HgMgS3Zn (space group P3m1, no. 156)
functional: DFT-PBEsol
cell volume per atom: 22.3 Å^3/atom

Ge2O8SiSn (space group C2/m, no. 12), ε_[001] = +1%, uniaxial
functional: DFT-PBEsol
cell volume per atom: 9.7 Å^3/atom